We ran LDA on LiCu2Ge [#225] and found that its compression modulus is 120 GPa. When Sb2Al3N5 [#119] (under 3 GPa pressure) is calculated with MACE-MPA-0 (machine-learned potential), the lowest zone-centre optic mode frequency (negative when imaginary) is -304.8 cm-1. When chromium tetraboride [#58] is calculated with PBEsol, the density of states N(E) averaged over approximately EF ± 0.4 eV is 0.116 states/eV per atom. When GdGaO3 [R-3c] (on the lattice of GdAlO3) is calculated with LDA+U, the maximum spin magnetic moment on a single atom is 6.862 μB. We ran r2SCAN on ScTiIn [Cmcm] and found that its volume is 20.9 Å3/atom. When Ge5HfN8 [#166] is calculated with M11-L, the calculated direct gap Eg,dir is 0.936 eV. We ran r2SCAN on Ga3B2Sb5 [#160] (remark: without LO-TO splitting) and found that its maximum zone-center phonon frequency (no LO-TO splitting) is 567 cm-1. When infinite-layer SrCuO2 (under uniaxial strain of +2.4% in the [110] direction) is calculated with PBEsol, the density of states N(E) averaged over approximately EF ± 0.2 eV is 0.183 states/eV per atom, the average Fermi velocity is 6.621 10⁵ m/s, the orientationally averaged unscreened plasma frequency is 4.080 eV, the orientation-averaged ρλ product is 20.24 10⁻¹⁶ Ω m², the E_strained − E_unstrained is 5.801 meV per atom and the uniaxial stress σ (positive in tension) is 5.978 GPa.